Si: silicon with 1 N and 2 S added, and 4 Si removed, in charge state +1, structure 53c957; PBEsol; energy relative to the initial configuration -0.25 eV